DFT results

| Formula | Symmetry | Functional | Density of states within about 0.2 eV of the Fermi level [states/eV per atom] |
|---|---|---|---|
| AlNbMo4 | P-3m1 | OFR2 | 0.804 |